Calculated properties

Within DFT-r2SCAN, the 60 Ga atoms in amorphous In-Ga mixed oxide with a molar In-to-Ga ratio of 1:5 (melt-quench model no. 4, without defects) (remark: not checked against measurements; a learned potential made the glass) is found to have a mean initial-state Ga 1s binding-energy shift (of the 36 bonded to 4 O, relative to the mean of all) of 0.08 eV and a mean initial-state Ga 1s binding-energy shift (of the 23 bonded to 5 O, relative to the mean of all) of -0.12 eV.